TM run on MgAu3B (Amm2) finished: volume per atom = 16.1 A^3/atom
HSE06 run on Ta4GeSn3 (Cm) finished: volume per atom = 19.4 A^3/atom
HSE12+SOC run on CsKPtC2 (P3m1) finished: volume per atom = 27.1 A^3/atom
PBEsol run on GeSi2 (C2/m) finished: volume per atom = 20.8 A^3/atom